First-principles data

formula	system	functional	remark	result
WBr₅ + BCl₃ → WBr₄Cl + BBrCl₂ ligand-exchange transition state in the gas phase	doublet path, step 2 of 2	ωB97X-D3(BJ)	-	B-Br bond distance (bond that forms during the reaction) 1.98 angstrom; B–Br Mayer BO (bond made in the reaction) 1.04
the aqueous cleavage of the Si-C bond of SiH-CH2 at a corner of the cage Si4(CH2)6, whose other corners bear H (a cluster model of SiC) by acid hydrolysis with H3O⁺	3 further explicit waters, etchant at 1 mol/L, dissociative path	ωB97M-V/SMD//B3LYP-D4	this method missed its lab check; the change with temperature is unreliable; probably too high, as the hydronium must stay beside the bond	free energy of activation ΔG_act (80 °C, max. rise from reactants or any prior minimum) 178.0 kJ/mol; log₁₀(k_TST/s⁻¹) per bond (80 °C, [etchant] = 1 M) -13.5; free energy of activation ΔG_act (160 °C, max. rise from reactants or any prior minimum) 193.0 kJ/mol; log₁₀(k_TST/s⁻¹) per bond (160 °C, [etchant] = 1 M) -10.3